Computed values

According to r2SCAN, Ti_{La} in rhombohedral lanthanum aluminum oxide (R-3c) (1 in 8) has a net spin magnetic moment per cell of 1 Bohr magnetons.
According to LDA, v_{Se} (q = 0) in Mo3VS6Se2 (P-6m2) (36-atom cell) (remark: doubtful) has a net spin magnetic moment per cell of 0.470 Bohr magnetons and a maximum local spin moment of 0.154 Bohr magnetons.
According to HSE06, V_{P} (q = 0) (site 2 of 3) in Ga7P3As2Sb2 (Cm) (42-atom cell) (remark: doubtful: the moment doesn't fit the electron count, so bands are partly filled on this k-mesh) has a net spin magnetic moment per cell of 1.5 Bohr magnetons and a maximum local spin moment of 0.082 Bohr magnetons.
At the HSE03 level, Hf_{Ni} in L12 Ni3Fe (1 in 24) (remark: doubtful) shows a net spin magnetic moment per cell of 43 Bohr magnetons.
According to PBEsol, Ru_{Ga} in chalcopyrite copper gallium telluride (1 in 10) (remark: doubtful: the moment doesn't fit the electron count, so bands are partly filled on this k-mesh) has a net spin magnetic moment per cell of 0.704 Bohr magnetons and a maximum local spin moment of 0.354 Bohr magnetons.
According to MS-B86bl, Cl_{Se} in Cu2HgSnS2Se2 (Fmm2) (25% Cl) has a net spin magnetic moment per cell of 0.911 Bohr magnetons and a maximum local spin moment of 0.169 Bohr magnetons.
According to BLYP, a vanadium substitutional on Cu in stannite-type CZGS (1 in 10) (remark: doubtful: the moment doesn't fit the electron count, so bands are partly filled on this k-mesh) has a net spin magnetic moment per cell of 1.039 Bohr magnetons and a maximum local spin moment of 1.114 Bohr magnetons.
At the SCAN+rVV10 level, Sb substituting for Se (3-fold site) in PbCdSe2 (R3m) (1 in 14) shows a net spin magnetic moment per cell of 1 Bohr magnetons and a maximum local spin moment of 0.222 Bohr magnetons.
At the r²SCAN+rVV10 level, Ga_{Pt} in CaCl2-type platinum(IV) oxide (1 in 8) shows a net spin magnetic moment per cell of 0.920 Bohr magnetons and a maximum local spin moment of 0.068 Bohr magnetons.
According to TASK, Pt_{Bi} (site 2 of 2) in beta-bismuth tantalate (1 in 4) has a net spin magnetic moment per cell of 0.991 Bohr magnetons and a maximum local spin moment of 0.551 Bohr magnetons.
According to PBEsol, Sb substituting for Sn in Ag2FeSnSe4 (Pmn21) (1 in 4) (remark: doubtful) has a net spin magnetic moment per cell of 0.258 Bohr magnetons and a maximum local spin moment of 3.046 Bohr magnetons.
According to HSE06, V_{P} (q = 0) (next to 1 Ga and 3 In) in ordered In0.25Ga0.75P0.5As0.5 (P3m1) (32-atom cell) (remark: doubtful) has a net spin magnetic moment per cell of 0.500 Bohr magnetons and a maximum local spin moment of 0.065 Bohr magnetons.
At the r2SCAN level, a neutral Sr vacancy (3-fold site) in Sr4N2HBr (R-3m) (32-atom cell) shows a net spin magnetic moment per cell of 2 Bohr magnetons and a maximum local spin moment of 0.618 Bohr magnetons.
At the MS-PBEl level, Sr_{Rb} in Rb2PdH6 (Fm-3m) (1 in 8) (remark: doubtful) shows a net spin magnetic moment per cell of 0.108 Bohr magnetons and a maximum local spin moment of 0.006 Bohr magnetons.
At the PBEsol+U level, Fe substituting for Si (site 2 of 2) in SiO2 (P212121) (1 in 8) shows a net spin magnetic moment per cell of 4 Bohr magnetons and a maximum local spin moment of 3.550 Bohr magnetons.
According to PBEsol, Ba_{Rb} (6-fold site) in Rb3RhH6 (Fm-3m) (1 in 12) (remark: doubtful) has a net spin magnetic moment per cell of 0.333 Bohr magnetons and a maximum local spin moment of 0.034 Bohr magnetons.
According to vdW-DF-cx, V_{Rb} (q = 0) (8-fold site) in Rb3PtH5 (P4/mbm) (36-atom cell) (remark: doubtful: the moment doesn't fit the electron count, so bands are partly filled on this k-mesh) has a net spin magnetic moment per cell of 0.840 Bohr magnetons and a maximum local spin moment of 0.191 Bohr magnetons.
According to LDA, Bi_{Pb} in NiPbF6 (R-3) (1 in 4) has a net spin magnetic moment per cell of 8.998 Bohr magnetons and a maximum local spin moment of 1.730 Bohr magnetons.
At the LDA level, V_{K} (q = 0) (site 1 of 2) in K2NaInI4 (P2/m) (32-atom cell) shows a net spin magnetic moment per cell of 0.996 Bohr magnetons and a maximum local spin moment of 0.365 Bohr magnetons.
According to mTASK, Co_{Mg} in orthorhombic magnesium silicon nitride (1 in 8) has a net spin magnetic moment per cell of 2.998 Bohr magnetons and a maximum local spin moment of 2.643 Bohr magnetons.
According to PBEsol+SOC, Rh_{Zr} in cubic perovskite BZO (1 in 7) (remark: doubtful: the moment doesn't fit the electron count, so bands are partly filled on this k-mesh) has a net spin magnetic moment per cell of 0.529 Bohr magnetons, a maximum local spin moment of 0.290 Bohr magnetons and a largest absolute orbital contribution to an atom's magnetic moment of 0.365 Bohr magnetons.
According to BEEF-vdW, As_{S} (next to 3 Ba, 1 Ca and 2 Sr) in ordered Ba0.5Sr0.25Ca0.25S (P2/m) (1 in 16) has a net spin magnetic moment per cell of 0.994 Bohr magnetons.
According to r2SCAN, Zr_{Ta} in NaBi2TaO6 (R3) (1 in 4) has a net spin magnetic moment per cell of 1 Bohr magnetons and a maximum local spin moment of 0.169 Bohr magnetons.
According to r2SCAN, Au_{Zr} in t-zirconium oxide (1 in 16) has a net spin magnetic moment per cell of 1 Bohr magnetons and a maximum local spin moment of 0.354 Bohr magnetons.
At the PBEsol+SOC level, Re_{Cu} in stannite CZGSe (I-42m) (1 in 8) (remark: doubtful) shows a net spin magnetic moment per cell of 0.272 Bohr magnetons, a maximum local spin moment of 0.108 Bohr magnetons and a largest absolute orbital contribution to an atom's magnetic moment of 0.000 Bohr magnetons.
According to TPSS, Rh_{Sr} (17-fold site) in monoclinic strontium orthosilicate (1 in 8) has a net spin magnetic moment per cell of 3 Bohr magnetons and a maximum local spin moment of 2.231 Bohr magnetons.
According to LDA, V_{Sb} (q = 0) in CsLi2Sb (Pmmn) (32-atom cell) (remark: doubtful) has a net spin magnetic moment per cell of 0.497 Bohr magnetons and a maximum local spin moment of 0.005 Bohr magnetons.
According to r²SCAN+rVV10, Mn_{Bi} in trirutile MgBi2O6 (1 in 8) has a net spin magnetic moment per cell of 2.009 Bohr magnetons and a maximum local spin moment of 2.513 Bohr magnetons.
At the MGGAC level, Fe_{Sn} in Ag2CdSnSSe3 (Cm) (1 in 4) shows a net spin magnetic moment per cell of 4.022 Bohr magnetons and a maximum local spin moment of 3.718 Bohr magnetons.
At the PBEsol level, Sb_{Cd} (site 3 of 3) in MgCd6Te7 (Cm) (1 in 12) (remark: doubtful: it relaxed to a cell whose proportions differ from the given one's by over 8%) shows a net spin magnetic moment per cell of 1 Bohr magnetons and a maximum local spin moment of 0.359 Bohr magnetons.
According to PBEsol, Na substituting for Ni in Ni2SiO4 (Fd-3m) (1 in 16) (remark: doubtful: the moment doesn't fit the electron count, so bands are partly filled on this k-mesh) has a net spin magnetic moment per cell of 30.23 Bohr magnetons and a maximum local spin moment of 1.590 Bohr magnetons.
According to LDA, V_{Al} (q = 0) in AlBN2 (R3m) (64-atom cell) (remark: doubtful: the run may have ended in a false, metastable or unconverged electronic or spin state) has a net spin magnetic moment per cell of 0.001 Bohr magnetons and a maximum local spin moment of 0.000 Bohr magnetons.